{"compound": "Al₂Pd₅U", "space_group": "I4/mmm, no. 139", "method": "DFT (r2SCAN)", "remark": "the magnetic order is undecided", "magnetic moment per atom [Bohr magnetons per atom]": 0.32}
{"compound": "scheelite-type praseodymium arsenate", "method": "DFT (r2SCAN)", "remark": "4f moments left out", "magnetic moment per atom [Bohr magnetons per atom]": 0.00}
{"compound": "Ga₂Np", "space_group": "C2/m, no. 12", "method": "DFT (r2SCAN)", "magnetic moment per atom [Bohr magnetons per atom]": 0.00}
{"compound": "PdPoF₄", "space_group": "C2, no. 5", "method": "r²SCAN+rVV10", "magnetic moment per atom [Bohr magnetons per atom]": 0.00}
{"compound": "La2Ir3Si2", "space_group": "Amm2", "method": "DFT (PBE)", "magnetic moment per atom [Bohr magnetons per atom]": 0.00}
{"compound": "WCoCl₅", "space_group": "R3m, no. 160", "method": "r²SCAN+U", "magnetic moment per atom [Bohr magnetons per atom]": 0.00}
{"compound": "V₂HfN₃", "space_group": "P2/c, no. 13", "method": "DFT (r2SCAN)", "magnetic moment per atom [Bohr magnetons per atom]": 0.00}
{"compound": "CaCu₃O₆H₆Cl₂", "space_group": "C2, no. 5", "method": "r²SCAN+rVV10", "remark": "the magnetic order is undecided", "magnetic moment per atom [Bohr magnetons per atom]": 0.00}